First-principles data

Crystal	Space group	Case	Method	Result
rhombohedral WZr4C5	No. 166	uniaxial strain ∥ [0001]: +2.4%	PBEsol	average DOS within approximately ±0.2 eV of the Fermi level 0.231 states/eV per atom; elastic strain energy 8.340 meV atom⁻¹; axial stress under uniaxial loading (tensile positive) 9.557 GPa
Hf3ZrCN3	Pmm2	-2% biaxial strain in the (001) plane	PBE	average DOS within approximately ±0.2 eV of the Fermi level 0.272 states/eV per atom; elastic strain energy 16.68 meV atom⁻¹; average of the two in-plane principal stresses (tension taken as positive) -11.55 GPa